DFT results

Au<sub>2</sub>IrMg<sub>3</sub> (P4/mmm, no. 123), (110)-oriented surface, 4.4-Å-thick slab by HSE03 => work function φ 3.63 eV
Sn4Cd3HgSe8 (R3m) by SCAN0 => computed energy gap 1.64 eV
Fe2NiPt4In (Fmmm) by DFT (r2SCAN) => average DOS within approximately ±0.4 eV of the Fermi level 0.573 states/eV per atom, electron spin polarization in an energy window around E<sub>F</sub> -49.75 %, maximum spin magnetic moment on a single atom 3.394 μ_B, enthalpy of mixing ΔH<sub>mix</sub> from the Pmmm end members Fe<sub>3</sub>Pt<sub>4</sub>In and Ni<sub>3</sub>Pt<sub>4</sub>In -35.06 meV per atom
AuAgV<sub>4</sub>S<sub>8</sub> (Cm, no. 8) by DFT (r2SCAN) (remark: doubtful: two programs disagree under PBEsol) => extinction coefficient at 589 nm 2.380
CoTe<sub>2</sub> (C2/m, no. 12), (110)-oriented surface, 10.0-Å-thick slab by hybrid DFT (HSE06) (remark: doubtful: it includes the strain energy of another functional's geometry) => γ<sub>surf</sub> 0.77 J m-2
Fe<sub>12</sub>B<sub>5</sub>Si (Immm, no. 71), neutral Fe vacancy defect (v<sub>Fe</sub>) (14-fold site), 36-site supercell, all Δμ = 0 relative to the elemental phases by DFT (r2SCAN) (remark: doubtful: the cells may differ in a second way, such as a distortion that only some of them made, so their differences needn't come from the stated change) => defect formation energy 1.62 eV
Al<sub>2</sub>CS (I-42d, no. 122), (110)-oriented surface, 5.3-Å-thick slab by DFT (r2SCAN) => γ<sub>surf</sub> 1.66 J m-2
CrSi (P4/nmm, no. 129) by DFT (r2SCAN) => average DOS within approximately ±0.4 eV of the Fermi level 0.415 states/eV per atom
ZrHf<sub>3</sub>Se<sub>3</sub>Te<sub>5</sub> (P3m1, no. 156), neutral interstitial Hf (Hf<sub>i</sub>), 48-site supercell, all Δμ = 0 relative to the elemental phases by rev-vdW-DF2 (remark: doubtful: it includes the strain energy of another functional's geometry) => defect formation energy 0.34 eV
BC8 Si, substitutional Ni atom (Ni<sub>Si</sub>), substituted fraction x = 1/64 by DFT (PBEsol) => computed energy separation between the highest filled and lowest empty states 0.000 eV
Fe<sub>4</sub>NbTi (F-43m, no. 216), Os at the Fe position (Os<sub>Fe</sub>), substituted fraction x = 1/16 by DFT (LDA) (remark: doubtful: the result may owe much to the strain of another method's geometry) => M<sub>tot</sub> per cell 16.42 μ_B, maximum spin magnetic moment on a single atom 1.361 μ_B
MoW<sub>4</sub> (I4/m, no. 87), Pb at the Mo position (Pb<sub>Mo</sub>), substituted fraction x = 1/5 by TM => average DOS within approximately ±0.4 eV of the Fermi level 0.469 states/eV per atom
RhCr<sub>8</sub> (I4/mmm, no. 139), neutral N in an interstitial position (N<sub>i</sub>), 27-atom host supercell, Rh-rich regime by MS-PBEl (remark: doubtful: it includes the strain energy of another functional's geometry) => defect formation energy 0.46 eV
Ga<sub>3</sub>U (Pm-3m, no. 221) by DFT (LDA) => average DOS within approximately ±0.4 eV of the Fermi level 1.343 states/eV per atom, maximum spin magnetic moment on a single atom 1.694 μ_B; vs observed: ordered moment = 0.72 μB (Cu3Au type, for U, 4.2 K, neutron diffraction)
Ta<sub>2</sub>Ti<sub>3</sub>C<sub>4</sub> (C2/m, no. 12), (001)-oriented surface, 6.5-Å-thick slab by r2SCAN+SOC => work function φ 3.81 eV
TaPd2 (Immm), (100) surface, 7.1 Å film by hybrid DFT (HSE06) => computed energy gap 0.00 eV